{"formula": "gaseous (SiF3)2O", "case": "name: hexafluorodisiloxane", "xc": "ωB97X-D3(BJ)", "silicon–fluorine bond length [angstrom]": 1.569, "silicon–oxygen bond length [angstrom]": 1.604}